Simulation summary

| compound | symmetry | case | functional | remark | result |
|---|---|---|---|---|---|
| HfPPt | #187 | - | a learned potential, on a structure that the potential relaxed and DFT didn't | - | mean atomic volume of the structure optimised with a machine-learned potential and not with DFT 16.33 Å³ per atom; MLIP formation energy (MLIP-relaxed structure, no DFT relaxation) -1.093 eV/atom; energy relative to competing phases from a machine-learning potential, on a geometry optimized with the potential but not with DFT 121 meV per atom |
| BaNb2O5 | #65 | - | r2SCAN, for the best-conducting or the mean polarisation | - | lowest plasmon energy for the most conductive or the average polarisation 2.63 eV |
| BaInTe3Y | #44 | - | DFT-PBE | - | net magnetization 0.00 Bohr magnetons per atom |
| BrNTh | #129 | - | r2SCAN+rVV10 | - | electron density-of-states effective mass 0.72 m0; electron effective mass in the lightest direction 0.57 m0; electron effective mass in the heaviest direction 1.21 m0; energy separation to the next conduction band at the CBM 1.04 eV; hole density-of-states effective mass 6.03 m0; minimum eigenvalue of the hole effective-mass tensor 0.78 m0 |
| BHSc | #166 | - | phonons alone in r2SCAN, at 300 K | - | r2SCAN electron mean free path at 300 K 8.1 nm |
| PPd3Pt5 | #63 | wavelength: 633, thickness: 10 | DFT-PBEsol | - | volume-normalized absorption cross-section of a small spherical particle in water, averaged over λ = 400–700 nm 14.8 μm² per μm³; volume-normalized absorption cross-section of a small spherical particle in water, averaged over λ = 700–1350 nm 3.1 μm² per μm³; average interband ε2 from 800 to 2500 nm 72.1 |
| CoCu5Li6O12 | #12 | - | DFT-r2SCAN | the magnetic order is undecided | largest atomic magnetic moment 0.37 μ_B; volume magnetization μ0M 0.05 T; abs(P(EF)) 16 %; min(E_non-FM) − EFM -18 meV per magnetic atom |
| F4FeTl | #123 | - | DFT-HSE06 | - | theoretical direct gap Eg^dir 4.66 eV |